Computed values

Task: estimate the PBEsol+D3(BJ) result for a sheet of CdCl2 [R-3m] (4 layers).
Answer: ionization potential 7.90 eV

Q: What does HSE06@PBE give for a freestanding sheet of rhombohedral GeSb2SeTe3 [R3m] (1 layer) (remark: doubtful)?
A: The ionization potential is 4.99 eV.